DFT results

trigonal ZrTe2 (P-3m1, No. 164) was studied in DFT-LDA, where its average DOS within approximately ±0.2 eV of the Fermi level equals 0.345 states/eV per atom and its mean Fermi speed equals 5.392 10⁵ m/s.
Within PBE+D3(BJ), a 2D slab of monoclinic WTaS4 (Cm, No. 8) (2 layers) is found to have an average DOS within approximately ±0.2 eV of the Fermi level of 0.441 states/eV per atom.
Within GGA-PBE, the (100) face of tetragonal CaN2 (I4/mmm, No. 139) (3.6 Å film) is found to have an average DOS within approximately ±0.2 eV of the Fermi level of 0.470 states/eV per atom.
Within GGA-PBE, the (001) face of FeB-type MnB (6.2 Å film) is found to have an average DOS within approximately ±0.2 eV of the Fermi level of 0.720 states/eV per atom, a spin polarisation near the Fermi level of 23.64 % and a largest atomic spin magnetic moment of 2.420 μ_B.
The (010) surface of Cu2Al3 (C2/m) (4.4 Å film) was studied in PBE+D3(BJ), where its average DOS within approximately ±0.2 eV of the Fermi level equals 0.410 states/eV per atom.
The (010) face of orthorhombic MoNb (Cmmm, No. 65) (13.6 Å film) was studied in GGA-PBEsol, where its average DOS within approximately ±0.2 eV of the Fermi level equals 0.800 states/eV per atom.
The (111) surface of Cu3Ni (Pm-3m) (8.2 Å film) was studied in GGA-PBE, where its average DOS within approximately ±0.2 eV of the Fermi level equals 0.521 states/eV per atom.
Within PBE+D3(BJ), Zr2S2SeTe (Pm) (remark: doubtful) is found to have an average DOS within approximately ±0.2 eV of the Fermi level of 0.128 states/eV per atom.
Within GGA-PBE, the (11-20) surface of CrN (P-6m2) (7.9 Å film) (remark: doubtful) is found to have an average DOS within approximately ±0.2 eV of the Fermi level of 0.999 states/eV per atom.
Within r2SCAN+rVV10, the (110) face of tetragonal Ru2TaTi (P4/mmm, No. 123) (6.5 Å film) is found to have an average DOS within approximately ±0.2 eV of the Fermi level of 0.743 states/eV per atom.
The (100) surface of PtNiAl2 (I4/mmm) (8.3 Å film) was studied in r²SCAN, where its average DOS within approximately ±0.2 eV of the Fermi level equals 0.338 states/eV per atom.
The (100) face of monoclinic TiHfGeSi3 (C2, No. 5) (6.5 Å film) was studied in GGA-PBEsol, where its average DOS within approximately ±0.2 eV of the Fermi level equals 0.576 states/eV per atom.
The (11-20) face of rhombohedral Bi (18.1 Å film) was studied in GGA-PBEsol, where its average DOS within approximately ±0.2 eV of the Fermi level equals 0.395 states/eV per atom.
Within GGA-PBEsol, the (110) surface of Co2ZnGe (Fm-3m) (4.0 Å film) is found to have an average DOS within approximately ±0.2 eV of the Fermi level of 1.525 states/eV per atom.
The (001) face of cubic ZrN (11.5 Å film) was studied in revPBE, where its average DOS within approximately ±0.2 eV of the Fermi level equals 0.337 states/eV per atom.
Within GGA-PBEsol, monoclinic PdNi2Sb4 (C2/m, No. 12) is found to have an average DOS within approximately ±0.2 eV of the Fermi level of 0.511 states/eV per atom.
The (101) face of L10 FeNi (12.3 Å film) was studied in revPBE, where its average DOS within approximately ±0.2 eV of the Fermi level equals 0.800 states/eV per atom, its spin polarisation near the Fermi level equals -57.65 % and its largest atomic spin magnetic moment equals 2.827 μ_B.
Within PW91, the (100) face of orthorhombic RuB2 (5.7 Å film) is found to have an average DOS within approximately ±0.2 eV of the Fermi level of 0.358 states/eV per atom.
The (11-20) face of trigonal Cu2AsBr (P3m1, No. 156) (3.5 Å film) was studied in GGA-PBEsol (remark: doubtful), where its average DOS within approximately ±0.2 eV of the Fermi level equals 0.252 states/eV per atom.
When CoPd3 (phase not stated) is measured, the ordered moment is 2 μB (for Co, neutron diffraction). CoPd3 (Pm-3m) was studied in LDA (VWN), where its average DOS within approximately ±0.2 eV of the Fermi level equals 1.723 states/eV per atom, its spin polarisation near the Fermi level equals -64.07 % and its largest atomic spin magnetic moment equals 2.067 μ_B.
Within DFT-LDA, a film with its surfaces parallel to the (111) planes of IrSi2 (about 10 Å thick, with Ge for the outermost Si) is found to have an average DOS within approximately ±0.2 eV of the Fermi level of 0.537 states/eV per atom.
Within revPBE, trigonal InCuO2 (P3m1, No. 156) is found to have an average DOS within approximately ±0.2 eV of the Fermi level of 0.456 states/eV per atom and a mean Fermi speed of 1.763 10⁵ m/s.
The (100) face of monoclinic Ta4HfC5 (C2/m, No. 12) (13.7 Å film) was studied in GGA-PBEsol, where its average DOS within approximately ±0.2 eV of the Fermi level equals 0.340 states/eV per atom.
Within rev-vdW-DF2, the (110) face of cubic SnFe3 (Fm-3m, No. 225) (8.4 Å film) is found to have an average DOS within approximately ±0.2 eV of the Fermi level of 0.948 states/eV per atom, a spin polarisation near the Fermi level of -45.04 % and a largest atomic spin magnetic moment of 2.566 μ_B.
cubic ZnAu3 (Pm-3m, No. 221) was studied in PBEsol+SOC, where its average DOS within approximately ±0.2 eV of the Fermi level equals 0.333 states/eV per atom and its mean Fermi speed equals 9.322 10⁵ m/s.
Within GGA-PBEsol, the (100) face of tetragonal Cu2SrSb2 (P4/nmm, No. 129) (6.8 Å film) is found to have an average DOS within approximately ±0.2 eV of the Fermi level of 0.410 states/eV per atom.
Within DFT-LDA, the (010) face of orthorhombic Ga (Cmce, No. 64) (11.6 Å film) (remark: doubtful) is found to have an average DOS within approximately ±0.2 eV of the Fermi level of 0.559 states/eV per atom.
A sheet of TiBr3 (P-1) (2 layers) was studied in PBE+D3(BJ) (remark: doubtful), where its average DOS within approximately ±0.2 eV of the Fermi level equals 0.454 states/eV per atom and its spin polarisation near the Fermi level equals 99.94 %.
Within PBE+D4, a film with its surfaces parallel to the (101) planes of CuO (about 8 Å thick) is found to have an average DOS within approximately ±0.2 eV of the Fermi level of 0.695 states/eV per atom.
Within DFT-LDA, the (110) face of cubic AlZnPdSc (F-43m, No. 216) (11.3 Å film) is found to have an average DOS within approximately ±0.2 eV of the Fermi level of 0.536 states/eV per atom.
The (110) face of tetragonal Ti2ZrN3 (I4/mmm, No. 139) (8.8 Å film) was studied in DFT-LDA, where its average DOS within approximately ±0.2 eV of the Fermi level equals 0.511 states/eV per atom.
A 2D slab of hexagonal Ni2SbTe2 (P63/mmc, No. 194) (1 layer) was studied in DFT-LDA, where its average DOS within approximately ±0.2 eV of the Fermi level equals 0.468 states/eV per atom.